orthorhombic CeTh2O6 in Immm, neutral Ce vacancy defect, 36-atom cell, from the pure elements | r²SCAN+D3(BJ)-ATM (remark: doubtful: it includes the strain energy of another functional's geometry) | E_form: 18.56 eV
Y2Se3, sheet | DFT (PBE) | unit-cell parameter a: 4.152 Å | height difference Δz between the highest and lowest atoms: 6.482 Å
rhombohedral NbBiC2 in R3m | vdW-DF (remark: doubtful: it includes the strain energy of another functional's geometry) | formation energy per atom: 0.66 eV atom⁻¹
hexagonal SiC(10-10) slab in P6_3/mmc, 7.4 Å film | r²SCAN+rVV10 | calculated electronic band gap: 0.00 eV [measured: bulk SiC (4H, P63mc): band gap 3.23 eV (approximate)]
trigonal Ge7Si5 in P3m1, Ga atom occupying a Si lattice site (site 4 of 5), 1 in 15 | rev-vdW-DF2 (remark: doubtful: it includes the strain energy of another functional's geometry) | substitution energy: 0.16 eV
cubic ReCs2Cl6 in Fm-3m, W atom occupying a Re lattice site, 1 in 4 | r2SCAN meta-GGA | net μ_spin per cell: 11 Bohr magnetons | highest spin magnetic moment among all atomic sites: 2.483 Bohr magnetons
trigonal VNbN2 in P3m1 | DFT (PBEsol) | formation energy per atom: -0.95 eV atom⁻¹
CdGeBr2Cl4, sheet | r2SCAN meta-GGA | IP: 7.69 eV
orthorhombic ordered Zr0.5Ti0.5O2(010) slab in P2_12_12, 7.7 Å film | r2SCAN meta-GGA | EA: 3.74 eV
trigonal In3Ni2 in P-3m1, Pb atom occupying an In lattice site (11-fold site), 1 in 18 | DFT (PBEsol) | unit-cell parameter a: 4.364 Å | unit cell dimension c: 5.296 Å | mean dopant–neighbour distance over the 11 closest atoms: 2.938 Å | volume change per atom: 0.776 %
rutile VO2(100) slab in P4_2/mnm, 6.8 Å film | DFT (PBEsol) | surface energy: 0.79 J/m²
tetragonal Ta4K8Sb4O23N in P4mm | vdW-DF-cx | highest spin magnetic moment among all atomic sites: 0.450 Bohr magnetons